DFT results

[Stillinger-Weber (force field)] Cd6ZnSe3Te4 (space group R3m, rhombohedral): softest optical mode frequency at q = 0 (negative if unstable) = 24.57 cm⁻¹
[r2SCAN+SOC] TiNbN2 (space group Pmm2): average volume per atom = 10.3 A^3/atom
[DFT (PBEsol)] BaZrCo2 intermetallic (space group P4/mmm, tetragonal): average volume per atom = 18.9 A^3/atom
[hybrid DFT (HSE06)] Ga2Al2As3Sb (space group Cmm2, orthorhombic): unit-cell edge length a = 8.206 Å, unit cell dimension b = 8.213 Å, lattice parameter c = 5.800 Å, density = 4.587 g/cc, mean nearest-neighbor separation = 2.497 Å, minimum distance from Sb to its nearest neighbors = 2.594 Å
[hybrid DFT (HSE06)] HfAuCu4 intermetallic (space group F-43m, cubic), +1% isotropic strain within the (001) plane: softest optical mode frequency at q = 0 (negative if unstable) = 91.85 cm⁻¹
[MACE-MPA-0 (machine-learned potential)] calcium aluminum indium oxide (CaAlInO4) (space group P2_1/m, monoclinic): transverse sound velocity v_t of the polycrystalline aggregate = 2.684 km s⁻¹, elastic Debye temperature θ_D = 380.3 K
[rVV10] yttrium indium iodide (YInI4) (space group C2/m, monoclinic): softest optical mode frequency at q = 0 (negative if unstable) = 28.72 cm⁻¹
[PET-OMat-S (machine-learned potential)] MgPb2S2Se (space group Immm) (remark: without LO-TO splitting): maximum zone-center phonon frequency (no LO-TO splitting) = 206 cm⁻¹
[DFT (r2SCAN)] Co2PtAl3 (space group P4/mmm): unit-cell edge length a = 2.801 Å, lattice parameter c = 9.420 Å, density = 8.849 g/cc, mean nearest-neighbor separation = 2.492 Å
[DFT-LDA] 1T-SiTe2, +1.2% isotropic strain within the (0001) plane: density of states within about 0.2 eV of the Fermi energy = 0.497 states/eV per atom, average v_F = 5.145 10⁵ m/s, strain-induced change in total energy = 3.068 meV atom⁻¹, average of the two in-plane principal stresses (tension taken as positive) = 1.308 GPa
[DFT (r2SCAN)] CuBiTiS4 (space group Imma): density = 5.103 g/cc, mean nearest-neighbor separation = 2.405 Å, unit-cell edge length a = 7.291 Å, unit cell dimension b = 7.485 Å, lattice parameter c = 10.70 Å, average nearest-neighbor distance at the 6-coordinate Ti site = 2.485 Å
[DFT (r2SCAN)] CsRb3H4Se4 (space group P1, triclinic): CBM effective mass = 0.37 m_e
[mBEEF] Cr3Si-type Nb3Si, biaxially strained by +3% in the (001) plane, cell otherwise fixed: density of states within about 0.2 eV of the Fermi energy = 1.273 states/eV per atom, strain-induced change in total energy = 35.03 meV atom⁻¹, average of the two in-plane principal stresses (tension taken as positive) = 11.16 GPa
[HSE06+D3] BiSI (space group P2_1/m, monoclinic): density = 5.735 g/cc, mean nearest-neighbor separation = 2.821 Å, unit-cell edge length a = 6.874 Å, unit cell dimension b = 4.169 Å, lattice parameter c = 7.452 Å, conventional unit cell angle β = 93.93 degrees; vs observed: BiSI (Pnma): density = 6.87 g/cm³ (298 K, X-ray)
[HISS] gallium aluminum nitride (Ga4AlN5) (space group I-4, tetragonal): average volume per atom = 11.0 A^3/atom
[DFT (PBEsol)] Nb2FeNiSn2 intermetallic (space group I-42d, tetragonal): stiffness matrix element C13 = 98.96 GPa, stiffness matrix element C33 = 304.7 GPa, stiffness matrix element C44 = 69.28 GPa, polycrystalline Poisson's ratio ν (Hill average) = 0.293, polycrystalline longitudinal elastic wave velocity v_l = 5.634 km s⁻¹, transverse sound velocity v_t of the polycrystalline aggregate = 3.047 km s⁻¹